Simulation summary

Sc6IrAg5 in #71
functional: r2SCAN meta-GGA
density of states within about 0.4 eV of the Fermi energy: 0.734 states/eV per atom

GaO(010) surface in #71, slab thickness = 9.9 Å
functional: HSE06 hybrid DFT
ionization potential (IP): 5.80 eV